DFT results

SiMe3(NMe2) adsorbed on amorphous Si3N4 with 4.3 NH2 and 4.3 NH per nm², adsorbed without dissociation, 0.86/nm²; r²SCAN+rVV10 (remark: one small patch, and a learned potential made the glass; the surface is metastable, as it has a lower form); min. d(H···N), H-bond with surface N-H as the donor: 2.11 Å; largest-magnitude change in Si-N bond length on adsorption (signed): 0.018 Å
Sn(NMe2)4 adsorbed on TiN(111), with a full layer of NH in the places of the next N, adsorbed without dissociation, 1.08/nm²; r²SCAN+rVV10 (remark: an idealized termination); min. d(H···N), H-bond with surface N-H as the donor: 2.26 Å; largest-magnitude change in C-H bond length on adsorption (signed): 0.012 Å; largest-magnitude change in Sn-N bond length on adsorption (signed): 0.011 Å
SiI4/Si(100)-(2×1) with OH and H on opposite ends of each dimer and every OH on the same side of the row, adsorbed without dissociation, 0.85/nm²; r²SCAN+rVV10; shortest O-H···I hydrogen bond length, from surface H to acceptor I: 2.77 Å; largest-magnitude change in I-Si bond length on adsorption (signed): 0.019 Å
adsorbed H2S on amorphous InGaZnO4 at an OH coverage of 6.9 groups per nm², adsorbed without dissociation, 0.86/nm²; r²SCAN+rVV10 (remark: one small patch, and a learned potential made the glass; the surface is metastable, as it has a lower form; at best metastable, as a reacted form is lower in r2SCAN+rVV10); shortest H···O hydrogen-bond distance (adsorbate S-H donor): 1.73 Å; largest-magnitude change in S-H bond length on adsorption (signed): 0.046 Å
adsorbed C2F4 on alpha-cristobalite SiO2(101), 4.9 single SiOH/nm², adsorbed without dissociation, 0.61/nm²; r²SCAN+rVV10 (remark: at best metastable, as a reacted form is lower in r2SCAN+rVV10); shortest O-H···F hydrogen bond length, from surface H to acceptor F: 2.17 Å; largest-magnitude change in C-F bond length on adsorption (signed): 0.012 Å; largest change in C–C bond distance upon adsorption: -0.001 Å
BuNH2 adsorbed on amorphous Si2N2O with 1.7 NH2, 3.4 OH and 3.4 NH per nm², adsorbed without dissociation, 0.85/nm²; r²SCAN+rVV10 (remark: one small patch, and a learned potential made the glass; the surface is metastable, as it has a lower form); shortest O-H···N hydrogen bond length, from surface H to acceptor N: 1.44 Å; largest-magnitude change in C-N bond length on adsorption (signed): 0.010 Å
adsorbed H2S on a hydroxylated rutile SnO2(110) slab with 4.7 terminal OH and 4.7 bridging OH per square nanometre, adsorbed without dissociation, 0.78/nm²; r²SCAN+rVV10; shortest H···O hydrogen-bond distance (adsorbate S-H donor): 2.07 Å; largest-magnitude change in S-H bond length on adsorption (signed): 0.014 Å
EtSH adsorbed on Si0.5Ge0.5(100), with OH on each dimer's Si and H on its Ge, on alternate sides of the row, coverage 0.82 per nm², intact; r²SCAN+rVV10 (remark: one random arrangement of the alloy); shortest O-H···S hydrogen bond length, from surface H to acceptor S: 2.24 Å; largest-magnitude change in S-C bond length on adsorption (signed): 0.010 Å
HCOOH on freestanding 1L-MoS2, adsorbed without dissociation, 0.72/nm²; r²SCAN+rVV10; shortest H···S hydrogen-bond distance (adsorbate O-H donor): 2.49 Å; largest-magnitude change in C-O bond length on adsorption (signed): -0.006 Å; largest-magnitude change in O-H bond length on adsorption (signed): 0.005 Å; largest-magnitude change in C-H bond length on adsorption (signed): 0.001 Å
hydroxylated anatase TiO2(001) (4.7 terminal OH per nm²) with adsorbed HCOOH, adsorbed without dissociation, 0.78/nm²; r²SCAN+rVV10 (remark: the real surface's reconstruction is left out); shortest hydrogen-to-acceptor distance, O-H···O, with the H from the adsorbate: 1.55 Å; largest-magnitude change in C-O bond length on adsorption (signed): -0.050 Å; largest-magnitude change in O-H bond length on adsorption (signed): 0.050 Å; largest-magnitude change in C-H bond length on adsorption (signed): -0.002 Å
SiMe2(OMe)2 adsorbed on hydroxylated α-Al2O3(0001), with 15.3 bridging OH per nm², adsorbed without dissociation, 0.73/nm²; r²SCAN+rVV10; min. d(H···O), H-bond with surface O-H as the donor: 1.95 Å; largest-magnitude change in Si-C bond length on adsorption (signed): -0.012 Å; largest-magnitude change in C-O bond length on adsorption (signed): 0.012 Å
HF/Ge(100)-(2×1) with SH and H on opposite ends of each dimer and every SH on the same side of the row, adsorbed without dissociation, 0.78/nm²; r²SCAN+rVV10; shortest H···S hydrogen-bond distance (adsorbate F-H donor): 2.04 Å; largest-magnitude change in F-H bond length on adsorption (signed): 0.042 Å
benzaldehyde adsorbed on 4H-SiC(0001), with one OH on each top Si atom, adsorbed without dissociation, 1.02/nm²; r²SCAN+rVV10 (remark: an idealized termination); min. d(H···O), H-bond with surface O-H as the donor: 2.28 Å
HF adsorbed on GaN(10-10) whose surface Ga and N atoms each bind a single F and a single H, respectively, adsorbed without dissociation, 1.01/nm²; r²SCAN+rVV10; shortest hydrogen-to-acceptor distance, F-H···F, with the H from the adsorbate: 1.68 Å; largest-magnitude change in F-H bond length on adsorption (signed): 0.025 Å
HF adsorbed on zinc-blende ZnS(110), with one H2S for each top Zn, a third of them split into SH and H, coverage 0.82 per nm², intact; r²SCAN+rVV10 (remark: the surface is metastable, as it has a lower form); shortest S-H···F hydrogen bond length, from surface H to acceptor F: 1.86 Å; largest-magnitude change in F-H bond length on adsorption (signed): 0.049 Å
atomic Cl adsorbed on hydroxylated MgO(111), with 13.1 bridging OH per nm², coverage 1.09 per nm²; r²SCAN+rVV10 (remark: the gap nearly closes, so it's sensitive to the cell and method); shortest O-H···Cl hydrogen bond length, from surface H to acceptor Cl: 2.25 Å
HCl adsorbed on bare IrO2(110), coverage 0.83 per nm², intact; r²SCAN+rVV10 (remark: the search probably missed a loosely bound state; distant slab atoms move, so it may depend on the cell's size; the thin slab distorts; at best metastable, as a reacted form is lower in r2SCAN+rVV10; a bond of the surface opens); shortest H···O hydrogen-bond distance (adsorbate Cl-H donor): 1.59 Å; largest-magnitude change in Cl-H bond length on adsorption (signed): 0.062 Å